DFT results

compound; case; functional; remark; transition-state energy relative to the isolated neutral site and gas-phase H2O [eV]
regular bond between Si and O near the interface of nitrided SiO2/Si(001); 0.9 Å into the amorphous SiO2 from interface 1, total charge 0, reaction: among the atoms of Si-O + H2O, a step that breaks O-H and forms Si-O and O-H; r2SCAN; "one path at one site in one model; a more direct path may be much lower; a higher saddle may be missing; not checked against measurements"; 1.87
regular Si-O bond near the interface of SiO2 on Si0.5Ge0.5(001) strained to Si; 0.8 Å into the amorphous SiO2 from interface 1, total charge 0, reaction: among the atoms of Si-O + H2O, a step that breaks O-H and forms Si-O, Si-O and O-H; HISS; "one path at one site in one model; a more direct path may be much lower; not checked against measurements"; 2.20
non-defective Si-N bond near the Si3N4-on-Al0.25Ga0.75N interface (polar faces); 1.1 Å into the amorphous Si3N4 from interface 2, the N face, (000-1), of Al0.25Ga0.75N against Si3N4, total charge 0, reaction: Si-N + H2O → Si-OH + H-N; RPBE; "one path at one site in one model; the bonds that change differ from those named; an end point may not be fully relaxed; may include a change elsewhere in the stack; more than one step, with one saddle converged; not checked against measurements"; 2.74
O vacancy near the interface of SiO2 on polar Al0.25Ga0.75N surfaces; 1.1 Å into the amorphous SiO2 from interface 2, the N face, (000-1), of Al0.25Ga0.75N against SiO2, total charge 0, reaction: Si-Si + H2O → Si-OH + H-Si; r2SCAN+rVV10; "one path at one site in one model; the bonds that change differ from those named; an end point may not be fully relaxed; more than one step, with one saddle converged; not checked against measurements"; 1.09
ordinary Al–O bond near the interface between the Al2O3 film and the Si(001) surface; 1.8 Å into the amorphous Al2O3 from interface 1, the upper (001) face of Si against Al2O3, total charge 0, reaction: Al-O + H2O → Al-OH + H-O; HSE06; "one path at one site in one model; an end point may not be fully relaxed; more than one step, with one saddle converged; not checked against measurements"; 0.54